Calculated properties

When PbTe (rocksalt, Fm-3m) is measured, the smallest direct gap is 0.32 eV (300 K). When hexagonal PbTe (P6<sub>3</sub>/mmc, hexagonal) is calculated with PBEsol0, the theoretical lowest direct bandgap is 2.091 eV.

We ran PBE+U on monoclinic LaMn<sub>2</sub>O<sub>4</sub> (C2/c, monoclinic) and found that its V/N is 13 Å³/atom.

We ran GGA-PBEsol on cubic ZrCoAs (F-43m, cubic) (remark: without LO-TO splitting) and found that its top zone-centre optical mode is 258 cm⁻¹.

We ran GGA-PBEsol on L11 PtCu (R-3m, rhombohedral) and found that its formation energy per atom is -0.1 eV atom⁻¹.

When cubic SrHF (F-43m, cubic) (+1.5% biaxial strain in (001), no Poisson relaxation) is calculated with LDA, the theoretical lowest direct bandgap is 4.333 eV.

When monoclinic Ta<sub>3</sub>Nb<sub>2</sub>C<sub>5</sub> (C2/m, monoclinic) (-2.4% (010) biaxial strain) is calculated with GGA-PBEsol, the V/N is 11 Å³/atom.

When a two-dimensional structure of ReSeTe is calculated with GGA-PBE (remark: without LO-TO splitting), the top zone-centre optical mode is 249 cm⁻¹.

When monoclinic WMoS<sub>3</sub>Se (Cm, monoclinic) is calculated with r2SCAN+D3(BJ), the hole effective mass (harmonic mean over directions) is 0.757 mₑ.

We ran r²SCAN on orthorhombic HfTa<sub>3</sub>Si<sub>4</sub> (Pmmm, orthorhombic) and found that its D(E) averaged from about 0.2 eV below to about 0.2 eV above E<sub>F</sub> is 0.386 states/eV per atom.

When tetragonal Li<sub>6</sub>S<sub>2</sub>ClI (P4/mmm, tetragonal) is calculated with HSE06@PBE, the theoretical VBM–CBM gap is 4.7 eV.

Experiment gives Pt (Fm-3m) a plasma energy of 6.6 eV (300 K, infrared Drude fit). When face-centered cubic Pt is calculated with GGA-PBE, the D(E) averaged from about 0.2 eV below to about 0.2 eV above E<sub>F</sub> is 1.875 states/eV per atom, the mean Fermi velocity ⟨v<sub>F</sub>⟩ is 4.117 10⁵ m/s, the free-carrier plasma energy averaged over all directions is 8.463 eV and the orientation-averaged ρλ product is 3.600 10⁻¹⁶ Ω m².

When GaAl2PAs2 (P3m1) (+0.75% biaxial strain in the (0001) plane) is calculated with HSE06@PBE, the theoretical lowest direct bandgap is 1.732 eV.

We ran r²SCAN on orthorhombic Sn<sub>2</sub>ZrTiO<sub>6</sub> (Amm2, orthorhombic) and found that its longest center-to-vertex distance in the Sn coordination polyhedron is 2.560 angstrom.

We ran mBJ on trigonal Ca<sub>3</sub>HfTi<sub>2</sub>O<sub>9</sub> (P-3m1, trigonal) and found that its hole effective mass (harmonic mean over directions) is 1.549 mₑ.

We ran GLLB-SC on orthorhombic GeHfO<sub>4</sub> (Cmmm, orthorhombic) and found that its theoretical VBM–CBM gap is 3.6 eV.

We ran LDA on B2 TiPt (Pm-3m) and found that its D(E) averaged from about 0.2 eV below to about 0.2 eV above E<sub>F</sub> is 1.399 states/eV per atom, its mean Fermi velocity ⟨v<sub>F</sub>⟩ is 4.007 10⁵ m/s, its second-order elastic constant C<sub>11</sub> is 173.8 GPa, its second-order elastic constant C<sub>12</sub> is 238.6 GPa and its second-order elastic constant C<sub>44</sub> is 57.89 GPa.